Computed values

Bismuth replacing tellurium (BiTe) (site 3 of 3) in ordered GaTe₀.₇₅Se₀.₂₅ (#164) (1 out of 18) was studied in DFT (LDA) (remark: doubtful: it includes the strain energy of another functional's geometry), where its energy of substitution equals 1.2 eV.
Within DFT-PBEsol, the (11-20) surface of MgZnO2 (R3m) (6.5 Å film) is found to have a CBM depth below vacuum of 3.7 eV.
Arsenic replacing tellurium (AsTe) (site 3 of 3) in ordered MoSe₀.₅Te₁.₅ (#156) (8.33% As doping) was studied in rev-vdW-DF2, where its lattice parameter along the a axis equals 3.477 Å, its lattice constant c equals 13.43 Å, its average distance from the dopant site to its 3 nearest neighbors equals 2.530 Å and its atomic volume change ΔΩ/Ω0 equals -2.566 %.
Within DFT-r2SCAN, the (110) surface of YScInN3 (I4mm) (7.0 Å film) is found to have a CBM depth below vacuum of 2.6 eV.
Within DFT-PBEsol, the neutral carbon self-interstitial (Cᵢ) in Ti₄C₃ (#12) (biaxially strained by +3% in the (10-10) plane, cell of 28 atoms) is found to have a maximum host-atom displacement of 0.700 Å.
Within DFT-PBE, a (001) slab of CoNiSi₂ (#4) (8.8 Å thick) (remark: doubtful: it includes the strain energy of another functional's geometry) is found to have a surface energy per unit area of 1.2 J/m^2.
Ag₃ClF₂ (#139) was studied in DFT-PBE (remark: doubtful: the cell is unstable against strain in DFT), where its G_Hill equals 5.93 GPa, its Young's modulus (Voigt–Reuss–Hill average) equals 17.11 GPa, its c11 equals 54.11 GPa, its c12 equals 46.48 GPa, its c13 equals 39.39 GPa and its c33 equals 95.39 GPa.
Within DFT-PBE, a (11-20) slab of tungsten phosphide (#187) (6.4 Å thick) is found to have a work function Φ of 4.4 eV.
titanium phosphide (#225) was studied in DFT-r2SCAN, where its electronic density of states near the Fermi level (within about 0.4 eV) equals 0.640 states/eV per atom.
Within DFT-PBE, zinc replacing gallium (ZnGa) in In₂GaAlN₄ (#4) (1 out of 4) is found to have a calculated largest spacing between adjacent energy levels near the Fermi level of 0.987 eV and a calculated electronic gap between occupied and empty levels of 0.000 eV.
Mg₄HgSSe₄ (#8) was studied in DFT-PBEsol, where its lattice parameter along the a axis equals 7.261 Å, its b-axis lattice constant equals 4.198 Å, its lattice constant c equals 17.21 Å, its D_calc equals 4.130 g/cm3, its mean distance to the closest neighbouring atom equals 2.544 Å and its average distance between Mg and its 4 nearest neighbours equals 2.550 Å.
Within DFT-PBEsol, a neutral silicon-on-tin antisite (SiSn) (site 1 of 2) in SnSi₂Ge₃ (#156) (periodic cell with 36 atoms) is found to have a calculated electronic gap between occupied and empty levels of 0.000 eV.